Q: What does DFT-r2SCAN give for CsRbCl2 in P4/mmm (remark: doubtful)?
A: The hole mass (harmonic mean over directions) is 1.714 m_e.

Task: estimate the DFT (LDA) result for N2 O1 Ti2 in Cmc2₁, orthorhombic (remark: doubtful).
Answer: hole mass (harmonic mean over directions) 1.880 m_e

Task: estimate the r2SCAN+rVV10 result for Hf2 S10 Sn1 Zr2 in P-3m1, trigonal ((0001) biaxial strain, ε = +0.75%).
Answer: hole mass (harmonic mean over directions) 0.692 m_e

Task: estimate the DFT-PBEsol result for HfGeO4 in Pmmn.
Answer: hole mass (harmonic mean over directions) 1.556 m_e

Task: estimate the mBJ result for ordered Zr₀.₇₅Ti₀.₂₅O₂ in Amm2, orthorhombic (remark: doubtful).
Answer: hole mass (harmonic mean over directions) 1.838 m_e

Task: estimate the GLLB-SC result for emplectite CuBiS₂.
Answer: hole mass (harmonic mean over directions) 1.429 m_e

Q: What does AM05 give for F8 Mn3 Ni1 in P2/m, monoclinic (remark: doubtful)?
A: The hole mass (harmonic mean over directions) is 3.590 m_e.

Measurements on CdSe (P63mc) find a hole mass of 0.6 m_e (density-of-states), a shear modulus of 15.3 GPa, a Young's modulus of 42 GPa, a C11 of 74.1 GPa and a C12 of 46.1 GPa (wurtzite).
Task: estimate the DFT-r2SCAN result for wurtzite cadmium(II) selenide.
Answer: hole mass (harmonic mean over directions) 0.268 m_e, shear modulus (Hill average) 15.08 GPa, Young's modulus (Hill average) 41.24 GPa, elastic constant C11 72.94 GPa and elastic constant C12 44.41 GPa

Task: estimate the rSCAN result for ordered AlP₀.₇₅As₀.₂₅ in I-42m, tetragonal.
Answer: hole mass (harmonic mean over directions) 0.337 m_e, shear modulus (Hill average) 50.26 GPa, Young's modulus (Hill average) 126.5 GPa, elastic constant C11 133.0 GPa and elastic constant C12 64.36 GPa

Q: What does DFT-PBE give for K2 O6 Sb1 Ta1 in Fm-3m, cubic (remark: doubtful)?
A: The hole mass (harmonic mean over directions) is 1.385 m_e.

Q: What does DFT-PBEsol give for ordered Si₀.₅Ge₀.₅O₂ in P1, triclinic (under 4 GPa pressure)?
A: The hole mass (harmonic mean over directions) is 2.302 m_e.

Task: estimate the DFT (LDA) result for Cl1 F1 Rb2 in P4/mmm, tetragonal (remark: doubtful).
Answer: hole mass (harmonic mean over directions) 3.137 m_e

Task: estimate the DFT-PBE result for P2 Pb2 S7 in C2, monoclinic (remark: doubtful: it relaxed to a cell whose proportions differ from the given one's by over 8%).
Answer: hole mass (harmonic mean over directions) 1.032 m_e

Q: What does DFT-PBEsol give for Ag1 Au6 Rb1 S4 in Cm, monoclinic?
A: The hole mass (harmonic mean over directions) is 1.761 m_e.

Q: What does DFT-PBEsol give for Ge1 O6 Si2 in C222, orthorhombic (remark: doubtful)?
A: The hole mass (harmonic mean over directions) is 3.016 m_e.

Task: estimate the r2SCAN+D3(BJ) result for Sn5S3Se7 in P3m1.
Answer: hole mass (harmonic mean over directions) 0.580 m_e